First-principles data

compound & space group & functional & result \\
\hline
La$_{3}$Ru$_{2}$Pd & P4/mmm, tetragonal & r²SCAN & ⟨q$_{Bader}$⟩(La) 1.25 e; ⟨q$_{Bader}$⟩(Ru) -1.31 e; ⟨q$_{Bader}$⟩(Pd) -1.15 e \\
K$_{2}$AgSbS$_{4}$ & Pnn2, orthorhombic & r²SCAN+rVV10 & ⟨q$_{Bader}$⟩(K) 0.83 e; ⟨q$_{Bader}$⟩(Ag) 0.40 e; ⟨q$_{Bader}$⟩(Sb) 1.63 e; ⟨q$_{Bader}$⟩(S) -0.92 e \\
Ir2PdSn4 & R-3m & r²SCAN & ⟨q$_{Bader}$⟩(Ir) -1.21 e; ⟨q$_{Bader}$⟩(Pd) -0.53 e; ⟨q$_{Bader}$⟩(Sn) 0.74 e \\
Sc3ZnN & Cmmm & r²SCAN & ⟨q$_{Bader}$⟩(Sc) 1.38 e; ⟨q$_{Bader}$⟩(Zn) -2.06 e; ⟨q$_{Bader}$⟩(N) -2.06 e \\
Ba5Dy8Zn4O21 & I4/m & r²SCAN & ⟨q$_{Bader}$⟩(Ba) 1.53 e; ⟨q$_{Bader}$⟩(Dy) 2.14 e; ⟨q$_{Bader}$⟩(Zn) 1.23 e; ⟨q$_{Bader}$⟩(O) -1.41 e \\
Cs$_{2}$KBiCl$_{6}$ & P2$_{1}$/c, monoclinic & r²SCAN+rVV10 & ⟨q$_{Bader}$⟩(Cs) 0.88 e; ⟨q$_{Bader}$⟩(K) 0.85 e; ⟨q$_{Bader}$⟩(Bi) 1.77 e; ⟨q$_{Bader}$⟩(Cl) -0.73 e \\
Rb2Pt(OH)6 & R-3 & r²SCAN & ⟨q$_{Bader}$⟩(Rb) 0.87 e; ⟨q$_{Bader}$⟩(Pt) 1.64 e; ⟨q$_{Bader}$⟩(O) -1.14 e; ⟨q$_{Bader}$⟩(H) 0.57 e \\
BaS3 & P-421m & r²SCAN+rVV10 & ⟨q$_{Bader}$⟩(Ba) 1.48 e; ⟨q$_{Bader}$⟩(S) -0.49 e \\
C$_{14}$H$_{8}$AuFeN$_{7}$ & C2/m, monoclinic & r²SCAN+rVV10 & ⟨q$_{Bader}$⟩(Fe) 1.35 e; ⟨q$_{Bader}$⟩(Au) 0.29 e; ⟨q$_{Bader}$⟩(C) 0.41 e; ⟨q$_{Bader}$⟩(N) -1.15 e; ⟨q$_{Bader}$⟩(H) 0.08 e \\
RbTlZn2Br6 & C2/c & r²SCAN+rVV10 & ⟨q$_{Bader}$⟩(Rb) 0.87 e; ⟨q$_{Bader}$⟩(Tl) 0.72 e; ⟨q$_{Bader}$⟩(Zn) 0.99 e; ⟨q$_{Bader}$⟩(Br) -0.60 e \\
MnNbRhSe4 & Cm & r²SCAN & ⟨q$_{Bader}$⟩(Mn) 1.13 e; ⟨q$_{Bader}$⟩(Rh) 0.03 e; ⟨q$_{Bader}$⟩(Nb) 1.60 e; ⟨q$_{Bader}$⟩(Se) -0.69 e \\
Nb12AuGa3 & Pmmm & r²SCAN & ⟨q$_{Bader}$⟩(Nb) 0.37 e; ⟨q$_{Bader}$⟩(Au) -1.77 e; ⟨q$_{Bader}$⟩(Ga) -0.89 e \\